DFT results

Calculations on the reaction C2H4(g) → C2H4* (addition to dangling bonds; one C atom bonds to each site) at two neighbouring atoms of a step's edge (bare C and bare C) on otherwise H-covered 4H-SiC(0001) with bilayer steps (2.62 nm² cell) with r²SCAN+rVV10 (remark: this method missed its lab check on barriers; a spin crossing wasn't calculated; a structure isn't fully relaxed; its electronic state is in doubt) yield an activation energy from the adsorbed state of 0.30 eV, a transition-state energy relative to the separated reactants of 0.06 eV, an energy barrier of the reverse step of 3.11 eV and an overall barrier height, largest energy difference between any state and a later, higher one of 0.30 eV. Calculations on the reaction HfCp(OMe)3 → Hf(C5H5)(OMe)2* + OMe* (opening one of the surface's Si-Si bonds; HfCp(OMe)3 = (cyclopentadienyl)trimethoxohafnium) on H-passivated Si(100)-2×1 with each dimer atom bonded to one H (1.18 nm² cell) with HSE06-D3(BJ)//r²SCAN+rVV10 (remark: r2SCAN+rVV10 missed its lab check on barriers; a lower path may exist) yield an activation barrier from the adsorbed state of 2.13 eV and a transition-state energy relative to the separated reactants of 1.44 eV.